{"compound": "Ni3AgCu2Au2", "space_group": "R3m", "method": "EV93", "density of states within about 0.2 eV of the Fermi level [states/eV per atom]": 0.822}
{"compound": "NiRuCu6", "space_group": "No. 123", "method": "r2SCAN meta-GGA", "density of states within about 0.2 eV of the Fermi level [states/eV per atom]": 0.844}
{"compound": "Ta2V3Rh", "space_group": "No. 166", "method": "HSE06 hybrid DFT", "density of states within about 0.2 eV of the Fermi level [states/eV per atom]": 0.747, "shear modulus (Hill average) [GPa]": 85.17, "Young's modulus (Hill average) [GPa]": 228.7, "elastic constant C11 [GPa]": 350.4, "elastic constant C12 [GPa]": 189.0, "elastic constant C13 [GPa]": 171.9}
{"compound": "LaAu2CdGa2", "space_group": "No. 164", "system": "-1.5% uniaxial strain parallel to [0001]", "method": "DFT (PBEsol)", "density of states within about 0.2 eV of the Fermi level [states/eV per atom]": 0.518, "uniaxial stress, positive in tension [GPa]": -1.121}
{"compound": "LaAuSbBi", "space_group": "Pmm2", "system": "-1% uniaxial strain along [001]", "method": "DFT (PBEsol)", "density of states within about 0.2 eV of the Fermi level [states/eV per atom]": 0.364, "energy relative to the unstrained cell [meV/atom]": 0.393, "uniaxial stress, positive in tension [GPa]": -0.479}
{"compound": "Ta3Os", "space_group": "Pm-3n", "system": "-1.5% uniaxial strain along [110]", "method": "mBEEF", "density of states within about 0.2 eV of the Fermi level [states/eV per atom]": 0.558, "energy relative to the unstrained cell [meV/atom]": 3.163, "uniaxial stress, positive in tension [GPa]": -4.058}
{"compound": "MoIr2Co", "space_group": "No. 40", "system": "+3% uniaxial strain parallel to [100]", "method": "r2SCAN meta-GGA", "density of states within about 0.2 eV of the Fermi level [states/eV per atom]": 0.547, "spin polarisation near the Fermi level [%]": 1.57, "largest spin moment on one atom [μB]": 1.625, "energy relative to the unstrained cell [meV/atom]": 17.84, "uniaxial stress, positive in tension [GPa]": 13.78}
{"compound": "NbPt6Zn", "space_group": "No. 123", "method": "LDA+SOC", "density of states within about 0.2 eV of the Fermi level [states/eV per atom]": 0.534}
{"compound": "BaCo3O4", "space_group": "Cmmm", "method": "DFT (PBEsol)", "density of states within about 0.2 eV of the Fermi level [states/eV per atom]": 0.954, "spin polarisation near the Fermi level [%]": -79.24, "largest spin moment on one atom [μB]": 1.395}
{"compound": "RuNi2Cu3", "space_group": "Pm", "method": "HSE06 hybrid DFT", "density of states within about 0.2 eV of the Fermi level [states/eV per atom]": 0.478}
{"compound": "VBSbO", "space_group": "No. 129", "method": "MS2", "density of states within about 0.2 eV of the Fermi level [states/eV per atom]": 0.440, "spin polarisation near the Fermi level [%]": 61.87, "largest spin moment on one atom [μB]": 2.334}
{"compound": "BaCa2Sn", "space_group": "No. 63", "system": "(001) in-plane biaxial strain of +0.8%", "method": "r²SCAN+D3(BJ)-ATM+SOC", "density of states within about 0.2 eV of the Fermi level [states/eV per atom]": 0.312, "energy relative to the unstrained cell [meV/atom]": 0.842, "mean in-plane stress, positive in tension [GPa]": 0.267}
{"compound": "L12 ZrIr3", "space_group": "Pm-3m", "method": "r2SCAN meta-GGA", "density of states within about 0.2 eV of the Fermi level [states/eV per atom]": 0.658, "mean Fermi velocity [10⁵ m/s]": 5.239, "shear modulus (Hill average) [GPa]": 164.4, "Young's modulus (Hill average) [GPa]": 415.0, "elastic constant C11 [GPa]": 440.1, "elastic constant C12 [GPa]": 216.3}
{"compound": "MoNi3", "space_group": "Pmmm", "method": "LDA (VWN)", "density of states within about 0.2 eV of the Fermi level [states/eV per atom]": 1.052, "mean Fermi velocity [10⁵ m/s]": 2.830}
{"compound": "YCoC", "space_group": "No. 131", "method": "r2SCAN meta-GGA", "density of states within about 0.2 eV of the Fermi level [states/eV per atom]": 0.452, "spin polarisation near the Fermi level [%]": -20.46, "shear modulus (Hill average) [GPa]": 66.38, "Young's modulus (Hill average) [GPa]": 169.6, "elastic constant C11 [GPa]": 283.9, "elastic constant C12 [GPa]": 57.61}
{"compound": "Y2AuPd3", "space_group": "No. 99", "system": "+0.5% uniaxial strain parallel to [100]", "method": "BEEF-vdW", "remark": "doubtful", "density of states within about 0.2 eV of the Fermi level [states/eV per atom]": 0.418}
{"compound": "IrMgIn3", "space_group": "No. 221", "system": "keeping the CoMgIn3 lattice", "method": "DFT (PBEsol)", "density of states within about 0.2 eV of the Fermi level [states/eV per atom]": 0.428}
{"compound": "ScNb4Fe5", "space_group": "No. 123", "method": "DFT (PBEsol)", "density of states within about 0.2 eV of the Fermi level [states/eV per atom]": 0.825, "spin polarisation near the Fermi level [%]": 62.31, "largest spin moment on one atom [μB]": 1.175, "magnetocrystalline anisotropy (positive for an easy axis) [meV/atom]": 0.000, "magnetocrystalline anisotropy per volume (positive for an easy axis) [MJ/m³]": 0.001, "orbital moment of the most magnetic element [μB]": 0.016}
{"compound": "Hf4Al3", "space_group": "P6/mmm", "method": "LAK", "density of states within about 0.2 eV of the Fermi level [states/eV per atom]": 0.337}
{"compound": "MoPt", "space_group": "No. 51", "system": "(001) in-plane biaxial strain of +1.5%", "method": "HSEsol", "density of states within about 0.2 eV of the Fermi level [states/eV per atom]": 0.481, "mean Fermi velocity [10⁵ m/s]": 4.913}
{"compound": "EuAgGa3", "space_group": "No. 107", "method": "SCAN+rVV10", "remark": "not the ground state", "density of states within about 0.2 eV of the Fermi level [states/eV per atom]": 0.957, "spin polarisation near the Fermi level [%]": 66.69, "largest spin moment on one atom [μB]": 6.568}
{"compound": "Ta4Ru5Al", "space_group": "P4/mmm", "method": "DFT (PBEsol)", "density of states within about 0.2 eV of the Fermi level [states/eV per atom]": 0.762}
{"compound": "ScHfMn4", "space_group": "No. 123", "system": "keeping the ScTiMn4 lattice", "method": "DFT (PBEsol)", "density of states within about 0.2 eV of the Fermi level [states/eV per atom]": 1.280, "largest spin moment on one atom [μB]": 0.000}
{"compound": "ZrIrNiSn", "space_group": "No. 160", "system": "-1.2% uniaxial strain parallel to [11-20]", "method": "r2SCAN meta-GGA", "density of states within about 0.2 eV of the Fermi level [states/eV per atom]": 0.633, "mean Fermi velocity [10⁵ m/s]": 3.819, "energy relative to the unstrained cell [meV/atom]": -3.615, "uniaxial stress, positive in tension [GPa]": 0.085}